Simulation summary

Q: What does PBE give for gadolinium tantalum nitride (GdTaN₂) (space group P6₃/mmc)?
A: The mean atomic volume is 12.4 A^3/atom.

Task: estimate the r2SCAN result for ZnB₂O₄ (space group Pna2₁).
Answer: mean atomic volume 8.4 A^3/atom

Task: estimate the r2SCAN result for SrCaNi₈Sn₄ intermetallic (space group I422).
Answer: mean atomic volume 16.6 A^3/atom

Task: estimate the r2SCAN+rVV10 result for zirconium beryllium carbide (ZrBe₂C₂) (space group P3̄m1).
Answer: mean atomic volume 9.4 A^3/atom